- HfSi7C4Ge4 in P3m1: rev-vdW-DF2 density of states within about 0.4 eV of the Fermi energy 0.294 states/eV per atom
- MgCrAs in Pnma: GGA-PBE magnetic moment per atom 0.0 μ_B/atom